First-principles data

MgCdZn6Se8 (P-4m2), neutral Se vacancy (next to 1 Cd and 3 Zn), 32-atom cell, from the pure elements; r²SCAN; formation energy: 3.3 eV
MgRuCoSi (F-43m), neutral Ru-on-Co antisite, 32-atom cell, from the pure elements; LDA; formation energy: 0.3 eV
Al2Mn (Fddd), neutral Al vacancy (V_Al), 24-atom supercell, Al-rich conditions; r²SCAN; formation energy: 1.2 eV
AlCu3Pt (R3m), neutral Cu vacancy (V_Cu) (next to 3 Al and 9 Cu), 35-atom host supercell, chemical potentials taken from the elemental phases; r²SCAN; formation energy: 1.2 eV
MoTa3S7Se (R3m), neutral Se on the Ta site (Se_Ta) (site 3 of 3), 36-atom host supercell, chemical potentials taken from the elemental phases; rVV10; formation energy: 4.3 eV
Sc12TiIn3 (P4/mmm), neutral Sc-on-In antisite (site 2 of 2), 32-atom cell, from the pure elements; MACE-MPA-0 (machine-learned potential); formation energy: 1.7 eV
NbZrB2 (Amm2), neutral Zr vacancy (V_Zr), 28-atom host supercell, chemical potentials taken from the elemental phases; HSE (remark: doubtful: it includes the strain energy of another functional's geometry); formation energy: 5.8 eV
GaIn2NaI4 (P2/m), neutral I on the Na site (I_Na), 32-atom host supercell, chemical potentials taken from the elemental phases; WC (remark: doubtful: it includes the strain energy of another functional's geometry); formation energy: 2.7 eV
InGaPSb (I212121), neutral Ga-on-Sb antisite, 32-atom cell, from the pure elements; r2SCAN+rVV10; formation energy: 1.6 eV
Sn2Zr6O (P4/mnc), neutral Sn vacancy (V_Sn), 36-atom host supercell, chemical potentials taken from the elemental phases; HSE (remark: doubtful: it includes the strain energy of another functional's geometry); formation energy: 4.3 eV
Nb10Si7 (P-31m), neutral native Nb interstitial (Nb_i), 34-atom supercell, Nb-rich conditions; LDA (remark: doubtful: it includes the strain energy of another functional's geometry); formation energy: 2.1 eV
AlGa4Au3Ca2 (P-4m2), neutral O interstitial defect (O_i), 30-atom host supercell, chemical potentials taken from the elemental phases; BEEF-vdW (remark: doubtful: it includes the strain energy of another functional's geometry); formation energy: -3.1 eV
NbTiBa2O6 (Fm-3m), neutral H interstitial defect (H_i), 30-atom host supercell, chemical potentials taken from the elemental phases; GGA-PBEsol; formation energy: 1.7 eV
ordered In0.6Al0.4N (I-4m2), neutral N vacancy (V_N) (site 2 of 3), 50-atom host supercell, chemical potentials taken from the elemental phases; GGA-PBEsol; formation energy: 2.7 eV
TiNb4TaC3 (Cm), neutral C vacancy (V_C) (next to 4 Nb and 2 Ti), 36-atom host supercell, chemical potentials taken from the elemental phases; PET-OMat-S (machine-learned potential); formation energy: 2.5 eV
NaSrLaBr6 (P3), neutral H interstitial, 27-atom cell, from the pure elements; HSE; formation energy: 2.4 eV
TaHfS2Se2 (P3m1), neutral Se on the S site (Se_S) (next to 3 Ta), 24-atom host supercell, chemical potentials taken from the elemental phases; rVV10; formation energy: 0.5 eV
MoNbSeTe3 (P3m1), neutral Mo on the Se site (Mo_Se), 24-atom host supercell, chemical potentials taken from the elemental phases; r²SCAN (remark: doubtful: it includes the strain energy of another functional's geometry); formation energy: 4.6 eV
ordered In0.75Ga0.25Sb (P-4m2), neutral In vacancy (V_In) (site 1 of 2), 32-atom host supercell, chemical potentials taken from the elemental phases; LDA (remark: doubtful); formation energy: 1.9 eV
NaGeP (P63mc), neutral H interstitial defect (H_i), 24-atom host supercell, chemical potentials taken from the elemental phases; revTPSS (remark: doubtful: it includes the strain energy of another functional's geometry); formation energy: 0.9 eV
ZnCd5STe5 (Pmm2), neutral Cd vacancy (V_Cd) (site 3 of 5), 24-atom host supercell, chemical potentials taken from the elemental phases; r²SCAN; formation energy: 2.8 eV
Pt3Ti2Zr3 (P63/mcm), neutral native Zr interstitial (Zr_i), 32-atom host supercell, chemical potentials taken from the elemental phases; PET-MAD-S 1.6 (machine-learned potential); formation energy: 2.6 eV
NbTiZr2N4 (P-6m2), neutral N vacancy (V_N) (7-fold site), 72-atom host supercell, chemical potentials taken from the elemental phases; N12 (remark: doubtful: it includes the strain energy of another functional's geometry); formation energy: 2.4 eV
Sn3PdSr (I4mm), neutral Pd vacancy (V_Pd), 25-atom host supercell, chemical potentials taken from the elemental phases; PET-OMAD-S (machine-learned potential); formation energy: 1.5 eV